When Ge(Al) (8-fold site) in TiIr2RhAl4 (space group R-3m) (1-in-16 replacement) is calculated with r2SCAN meta-GGA (remark: not the ground state), the length of lattice vector a is 4.255 Å, the length of lattice vector c is 21.62 Å, the average of the 8 shortest interatomic distances from the doping site is 2.583 Å and the per-atom volume change ΔV/V0 is 1.457 %.

We ran r2SCAN meta-GGA on Hf(Ti) (6-fold site) in Ti4Cu2O (space group Fd-3m) (1-in-16 replacement) and found that its length of lattice vector a is 11.45 Å, its average of the 6 shortest interatomic distances from the doping site is 2.549 Å and its per-atom volume change ΔV/V0 is 1.530 %.

When Ag7In (space group Fm-3m) is calculated with r2SCAN meta-GGA, the length of lattice vector a is 8.289 Å.

When Li2SiS3 (space group Cc) is calculated with HSE06 hybrid DFT, the length of lattice vector a is 6.491 Å, the length of lattice vector b is 11.88 Å, the length of lattice vector c is 6.219 Å, the crystallographic density Dx is 1.970 g/cm3, the mean distance to the closest neighbouring atom is 2.196 Å and the β (conventional cell) is 103.6 degrees. As measured, Li2SiS3 (equilibrium orthorhombic, Cmc21) has a density of 1.97 g/cm³ (calculated from lattice parameters).

We ran r2SCAN meta-GGA on Se(S) (2-fold site) in CuPS3 (space group P42/mnm) (1-in-24 replacement) and found that its length of lattice vector a is 5.326 Å, its length of lattice vector c is 14.94 Å, its average of the 2 shortest interatomic distances from the doping site is 2.274 Å and its per-atom volume change ΔV/V0 is 0.512 %.

We ran r2SCAN meta-GGA on Te substituting for Lu in M'-LuTaO4 (space group P2/c) (1 in 4) and found that its length of lattice vector a is 5.109 Å, its length of lattice vector b is 5.472 Å, its length of lattice vector c is 5.265 Å, its average of the 8 shortest interatomic distances from the doping site is 2.407 Å and its per-atom volume change ΔV/V0 is 1.760 %.

When Ga3AlN2P2 (space group P1) is calculated with r2SCAN meta-GGA, the length of lattice vector a is 3.498 Å, the length of lattice vector b is 6.103 Å and the length of lattice vector c is 12.00 Å.

We ran DFT (PBEsol) on fergusonite TbNbO4 and found that its length of lattice vector a is 7.003 Å, its length of lattice vector b is 10.96 Å, its length of lattice vector c is 5.062 Å, its crystallographic density Dx is 7.146 g/cm3, its mean distance to the closest neighbouring atom is 1.958 Å and its β (conventional cell) is 130.9 degrees.

When Te(Cl) in RbGeF2Cl (space group P21/m) (1-in-6 replacement) is calculated with r2SCAN meta-GGA, the length of lattice vector a is 5.270 Å, the length of lattice vector b is 6.065 Å, the length of lattice vector c is 7.751 Å, the mean distance between the dopant and the closest atom is 2.715 Å and the per-atom volume change ΔV/V0 is 1.533 %.

When CaSn2S5 (space group P-1) is calculated with HSE06 hybrid DFT, the length of lattice vector a is 6.904 Å, the length of lattice vector b is 7.137 Å, the length of lattice vector c is 9.049 Å, the crystallographic density Dx is 3.704 g/cm3, the mean distance to the closest neighbouring atom is 2.469 Å and the minimum interatomic distance is 2.379 Å.

When Pd2Au5Ag (space group Pbam) is calculated with r2SCAN meta-GGA, the length of lattice vector a is 5.710 Å, the length of lattice vector b is 11.50 Å and the length of lattice vector c is 4.087 Å.

When S(Te) (site 5 of 7) in MgCd5ZnTe7 (space group R3m) (1-in-21 replacement) is calculated with r2SCAN meta-GGA, the length of lattice vector a is 4.557 Å, the length of lattice vector c is 78.26 Å, the average of the 4 shortest interatomic distances from the doping site is 2.568 Å and the per-atom volume change ΔV/V0 is -1.622 %.